Crystal	Symmetry	Theory	Result
WRu₃	Pm3̄m	PBEsol+DMFT	largest persistent d-electron local moment in the paramagnet 0.138 μ_B; highest instantaneous on-site magnetic moment of the d electrons 1.556 μ_B; QP mass enhancement 1.173
L12 PtPd₃	-	PBEsol+DMFT	largest persistent d-electron local moment in the paramagnet 0.091 μ_B; highest instantaneous on-site magnetic moment of the d electrons 0.743 μ_B; QP mass enhancement 1.121
CuPbF₆	R3̄	PBEsol+DMFT	largest persistent d-electron local moment in the paramagnet 0.943 μ_B; highest instantaneous on-site magnetic moment of the d electrons 0.983 μ_B
LiFeHf₂O₆	R3	PBEsol+DMFT	largest persistent d-electron local moment in the paramagnet 4.719 μ_B; highest instantaneous on-site magnetic moment of the d electrons 4.746 μ_B